Computed values

Formula & Symmetry & System & Functional & Remark & Result & experiment \\
\hline
In2Al3As5 & R3m & (11-20) surface, 4.1 Å film & DFT (PBE) & doubtful: it includes the strain energy of another functional's geometry & surface energy σ 0.48 J m-2 & - \\
CuPt-ordered AlInP$_{2}$ & - & (11$\bar{2}$0) slab, film 6.0 angstroms in thickness & DFT-LDA & doubtful: it includes the strain energy of another functional's geometry & surface energy σ 0.98 J m-2 & - \\
MoN & P6$_{3}$/mmc & neutral B interstitial, periodic cell with 32 atoms & r2SCAN meta-GGA & - & maximum host-atom displacement Δr$_{max}$ 0.272 angstrom & - \\
NbTaN$_{2}$ & Imm2 & (010) slab, film 4.3 angstroms in thickness & DFT-LDA & - & surface energy σ 3.97 J m-2 & - \\
Sn$_{2}$Ti$_{3}$Sb$_{2}$ & C2/m & (001) slab, film 5.4 angstroms in thickness & DFT (PBEsol) & - & mean density of states in a window of roughly ±0.2 eV centred on E$_{F}$ 0.916 states/eV per atom & - \\
AlSc$_{2}$N$_{3}$ & Immm & (001) slab, film 9.2 angstroms in thickness & PET-OMat-S+D3(BJ) (machine-learned potential) & - & surface energy σ 3.05 J m-2 & - \\
CaSbAsO$_{6}$ & P312 & - & PBE+D3 & - & average volume per atom 13.1 Å³/atom & - \\
Sn$_{3}$SSe$_{5}$ & - & neutral Se vacancy defect (site 1 of 5) in a sheet, 27-site supercell, all Δμ = 0 relative to the elemental phases & DFT (PBEsol) & - & formation enthalpy 1.25 eV & - \\
Hg4ZnTe5 & R3m & (11-20) surface, 4.5 Å film & r2SCAN meta-GGA & - & average nearest-neighbor distance 2.710 angstrom; film thickness measured between the outermost atomic centers 2.898 angstrom; shortest interatomic contact 2.571 angstrom & - \\
MoWSi$_{4}$ & C2/m & (100) slab, film 7.8 angstroms in thickness & SevenNet-0 (machine-learned potential) & - & surface energy σ 1.23 J m-2 & - \\
wurtzite BN & - & - & HSE06@PBE & - & calculated energy band gap 6.52 eV & BN (phase not stated): band gap = 5.8 eV (298 K) \\
W2NbReS8 & - & sheet & DFT (PBE) & doubtful: it includes the strain energy of another functional's geometry & mixing enthalpy ΔH$_{mix}$ with respect to WReS$_{4}$ and WNbS$_{4}$ in the same 2D structure -126.0 meV atom⁻¹ & - \\